Relaxed structures from a DFT study of a free-standing (101) film of 8 cation layers cut from monoclinic (P21/c) HfO2; with 3 H2O taken up on each face per 41 Å² cell

They can include metastable forms, forms that only their symmetry keeps from distorting, and reference structures, such as a clean host or a free molecule. Many lattices were held, and may come from another functional. Learned potentials proposed many of the starting structures, and made any amorphous part.

A film (12 H, 16 Hf and 38 O atoms), relaxed in r2SCAN+rVV10:
66
Lattice="5.1829 0 0 0 7.8778 0 0 0 31.2" pbc="T T F"
H 0.138 7.472 7.015
H 5.16 3.771 7.331
H 0.776 6.13 7.553
O 0.808 7.115 7.611
O 0.416 4.335 7.971
H 3.394 0.847 8.141
O 4.286 1.191 8.273
H 1.52 2.249 8.692
H 3.85 2.485 9.162
O 1.598 1.561 9.365
O 3.894 6.449 9.568
Hf 0.147 0.068 9.687
O 3.63 3.174 9.864
Hf 5.017 4.763 9.87
O 1.262 6.245 10.08
O 3.93 0.614 11.139
O 1.015 3.652 11.129
Hf 2.409 2.225 11.323
Hf 2.791 6.656 11.405
O 1.286 0.466 11.59
O 4.131 5.145 11.745
O 3.857 2.619 12.818
O 1.621 5.663 12.82
Hf 4.982 0.824 13.119
Hf 0.227 4.224 13.062
O 1.347 2.427 13.32
O 3.505 7.328 13.338
O 3.931 4.666 14.529
O 0.913 7.663 14.479
Hf 2.379 6.274 14.696
Hf 2.815 2.857 14.812
O 4.319 1.51 15.028
O 1.273 4.448 15.02
O 1.727 1.782 16.173
O 3.863 6.722 16.181
Hf 0.224 0.434 16.389
Hf 4.969 4.895 16.505
O 3.504 3.506 16.722
O 1.34 6.502 16.672
O 3.938 0.864 17.881
O 0.913 3.84 17.862
Hf 2.392 2.468 18.083
Hf 2.818 6.945 18.139
O 1.266 0.673 18.384
O 4.213 5.507 18.38
O 1.539 6.025 19.457
O 3.877 2.826 19.612
Hf 0.2 4.514 19.795
Hf 5 1.066 19.878
O 1.339 2.677 20.061
O 3.607 7.517 20.072
O 3.852 4.923 21.119
O 1.038 0.117 21.335
Hf 2.426 6.407 21.332
Hf 2.738 3.223 21.514
O 1.303 4.721 21.634
O 4.19 1.73 21.836
H 1.258 0.805 22.038
H 4.111 1.043 22.51
O 1.694 2.1 22.928
H 0.801 2.444 23.06
O 3.007 6.834 23.231
O 3.401 4.054 23.59
H 3.368 5.038 23.648
H 2.568 7.398 23.871
H 2.73 3.697 24.185

A film (12 H, 16 Hf and 38 O atoms), relaxed in r2SCAN+rVV10:
66
Lattice="5.1829 0 0 0 7.8778 0 0 0 30.7" pbc="T T F"
H 4.606 1.321 6.986
H 0.941 3.892 7.005
H 0.731 6.197 7.083
O 1.011 7.149 7.174
O 0.35 4.519 7.425
H 1.958 7.064 7.373
O 4.249 1.215 7.87
H 2.527 1.3 8.251
H 3.833 2.586 8.673
O 1.798 1.353 8.902
O 3.918 6.455 9.064
Hf 0.176 0.073 9.233
O 3.595 3.228 9.398
Hf 5.03 4.765 9.371
O 1.27 6.242 9.66
O 0.977 3.589 10.619
O 3.95 0.623 10.669
Hf 2.414 2.209 10.847
Hf 2.809 6.665 10.942
O 1.271 0.465 11.161
O 4.182 5.192 11.27
O 3.854 2.63 12.34
O 1.669 5.625 12.343
Hf 0.233 4.225 12.582
Hf 4.984 0.835 12.658
O 1.351 2.433 12.85
O 3.485 7.358 12.874
O 0.897 7.642 14.007
O 3.944 4.672 14.052
Hf 2.385 6.275 14.227
Hf 2.818 2.866 14.338
O 4.337 1.533 14.564
O 1.278 4.449 14.551
O 1.744 1.772 15.697
O 3.867 6.726 15.709
Hf 0.23 0.436 15.919
Hf 4.976 4.898 16.032
O 3.498 3.521 16.25
O 1.345 6.502 16.203
O 3.945 0.868 17.409
O 0.91 3.833 17.388
Hf 2.398 2.47 17.609
Hf 2.823 6.948 17.668
O 1.271 0.676 17.912
O 4.223 5.513 17.909
O 1.547 6.024 18.984
O 3.88 2.829 19.14
Hf 0.204 4.516 19.323
Hf 5.005 1.07 19.406
O 1.344 2.68 19.59
O 3.612 7.521 19.6
O 3.858 4.925 20.648
O 1.043 0.119 20.863
Hf 2.432 6.409 20.86
Hf 2.742 3.226 21.043
O 1.308 4.724 21.163
O 4.195 1.734 21.365
H 1.262 0.806 21.566
H 4.114 1.043 22.036
O 1.699 2.103 22.458
H 0.805 2.444 22.588
O 3.017 6.844 22.755
O 3.404 4.058 23.121
H 3.375 5.042 23.178
H 2.58 7.412 23.393
H 2.731 3.703 23.714

A film (12 H, 16 Hf and 38 O atoms), relaxed in r2SCAN+rVV10:
66
Lattice="5.1829 0 0 0 7.8778 0 0 0 31" pbc="T T F"
H 5.031 4.107 6.988
H 4.673 1.309 7.287
H 0.679 6.213 7.381
O 0.985 7.161 7.466
O 0.271 4.574 7.708
H 1.928 7.056 7.668
O 4.262 1.231 8.151
H 2.475 1.351 8.514
H 3.838 2.58 8.969
O 1.797 1.343 9.214
O 3.897 6.479 9.382
Hf 0.158 0.083 9.532
O 3.596 3.225 9.69
Hf 5.015 4.778 9.68
O 1.258 6.243 9.938
O 0.974 3.599 10.919
O 3.945 0.635 10.975
Hf 2.409 2.217 11.142
Hf 2.793 6.678 11.237
O 1.264 0.468 11.458
O 4.155 5.183 11.559
O 3.844 2.634 12.641
O 1.646 5.639 12.638
Hf 0.223 4.229 12.878
Hf 4.976 0.84 12.957
O 1.341 2.439 13.148
O 3.484 7.352 13.169
O 3.934 4.676 14.349
O 0.894 7.652 14.306
Hf 2.375 6.278 14.522
Hf 2.809 2.87 14.635
O 1.27 4.454 14.846
O 4.324 1.532 14.863
O 1.732 1.78 15.996
O 3.858 6.729 16.006
Hf 0.222 0.44 16.217
Hf 4.968 4.902 16.329
O 3.492 3.524 16.547
O 1.337 6.506 16.5
O 3.936 0.871 17.706
O 0.904 3.839 17.686
Hf 2.39 2.474 17.907
Hf 2.816 6.951 17.965
O 1.263 0.679 18.209
O 4.216 5.517 18.206
O 1.541 6.027 19.282
O 3.874 2.833 19.437
Hf 0.198 4.519 19.62
Hf 4.998 1.073 19.704
O 1.338 2.683 19.887
O 3.605 7.524 19.897
O 3.851 4.929 20.945
O 1.036 0.122 21.161
Hf 2.426 6.412 21.159
Hf 2.736 3.229 21.34
O 1.302 4.727 21.461
O 4.19 1.737 21.661
H 1.256 0.809 21.863
H 4.11 1.048 22.334
O 1.695 2.105 22.755
H 0.802 2.448 22.889
O 3.013 6.846 23.054
O 3.403 4.06 23.416
H 3.374 5.044 23.474
H 2.579 7.413 23.695
H 2.732 3.706 24.012
